Simulation summary

r2SCAN+rVV10 gives the reaction Al(CH3)2* → AlCH3* + CH3* (decomposition of an adsorbed fragment; the group's CH3 moves to a surface Ge atom that is three or more bonds from its site, and its Al atom bonds to a surface Ge atom that is two bonds from its site) at the two atoms of one dimer (Ge-Al(CH3)2 and Ge-CH3) on otherwise bare Ge(001)-(2×1) (2.56 nm² cell) (remark: a state with two lone dangling bonds may have a lower, spin-polarized form) a d(C-Ge) of the new bond, product of 1.97 Å and a d(Al-Ge) of the new bond, product of 2.48 Å.